First-principles data

m-hafnium dioxide, H–F complex (H<sub>i</sub>–F<sub>O</sub>), charge -2, at a 4-fold site of O, C1 symmetry, local vibrational mode: the highest of 3
functional: r2SCAN
fractional contribution of the defect's hydrogen atom to the kinetic energy of the mode: 0.99

4H-carborundum, Si–C complex (Si<sub>C</sub>–C<sub>Si</sub>), 4H polytype, charge 0, Cs symmetry, local vibrational mode: the 3rd highest of 4, in a phonon gap
functional: r2SCAN
E<sub>kin</sub>(atom)/E<sub>kin</sub>(mode) for one C at 1.66 Å from the defect C: 0.38
E<sub>kin</sub>(atom)/E<sub>kin</sub>(mode) for one C at 1.65 Å from the defect C: 0.19
fractional contribution of the defect's carbon atom to the kinetic energy of the mode: 0.11
E<sub>kin</sub>(atom)/E<sub>kin</sub>(mode) for one C at 1.67 Å from the defect C: 0.07

diamond cubic elemental silicon, H–C complex (H<sub>i</sub>–C<sub>i</sub>), charge -1, C1 symmetry, local vibrational mode: the highest of 6, mainly a stretch of C-H
functional: r2SCAN
fractional contribution of the defect's hydrogen atom to the kinetic energy of the mode: 0.93
fractional contribution of the defect's carbon atom to the kinetic energy of the mode: 0.07
displacement angle θ relative to ⟨110⟩ (defect H): 3 °

beta-Si3N4 (P63/m), C on Si's site next to P on Si's site, charge -3, C1 symmetry, local vibrational mode: the 4th highest of 5 found about its light atoms, in a phonon gap
functional: r2SCAN
remark: the defect has a further local mode, which wasn't calculated; further local modes may be missing; may lie within the host's longitudinal optical band
mode kinetic energy fraction on N at 1.54 Å from the defect's C: 0.31
fractional contribution of the defect's carbon atom to the kinetic energy of the mode: 0.12
modal KE fraction (nearby Si, higher value of 2): 0.09
normalised kinetic energy distribution (KED) weight of the Si atom contributing less to the mode out of 2 nearby: 0.08
kinetic energy fraction of the mode localized on a N atom near the defect: 0.07
fractional contribution of the defect's phosphorus atom to the kinetic energy of the mode: 0.05

wurtzite gallium(III) nitride (#186), Si atom occupying a N lattice site (Si<sub>N</sub>), charge 0, Cs but nearly C3v symmetry, local vibrational mode: the highest of 3, mainly a stretch of Ga-Si, in a phonon gap
functional: r2SCAN
fractional contribution of the defect's silicon atom to the kinetic energy of the mode: 0.69
squared amplitude of the normalized mass-weighted eigenvector on a Ga atom 2.21 Å from the defect Si: 0.14
squared amplitude of the normalized mass-weighted eigenvector on a Ga atom 2.22 Å from the defect Si: 0.05
squared amplitude of the normalized mass-weighted eigenvector on a Ga atom 2.23 Å from the defect Si: 0.02
angle of the mode eigenvector to the crystallographic c axis at the defect's silicon atom: 18 °

α-quartz silicon dioxide (#154), H–B complex (H<sub>i</sub>–B<sub>Si</sub>), charge 0, C1 symmetry, local vibrational mode: the 4th highest of 7, a bend or wag of H across its bond to O, in a phonon gap
functional: r2SCAN
fractional contribution of the defect's hydrogen atom to the kinetic energy of the mode: 0.72
kinetic energy fraction of the mode localized on a Si atom near the defect: 0.12
mode kinetic energy fraction on O at 0.97 Å from the defect's H: 0.07
angle of the mode eigenvector to the crystallographic c axis at the defect's hydrogen atom: 76 °

monoclinic zirconium oxide (#14), H–C complex (H<sub>i</sub>–C<sub>O</sub>), charge -1, at a 4-fold site of O, C1 symmetry, local vibrational mode: the highest of 2, mainly a stretch of C-H
functional: r2SCAN
remark: the structure may be metastable in r2SCAN
fractional contribution of the defect's hydrogen atom to the kinetic energy of the mode: 0.93
fractional contribution of the defect's carbon atom to the kinetic energy of the mode: 0.07

beta-Ga2O3 (C2/m), interstitial N, charge +2, C1 symmetry, local vibrational mode: the 2nd highest of 2
functional: r2SCAN
fractional contribution of the defect's nitrogen atom to the kinetic energy of the mode: 0.65
mode kinetic energy fraction on O at 1.39 Å from the defect's N: 0.21
mode kinetic energy fraction on O at 1.30 Å from the defect's N: 0.09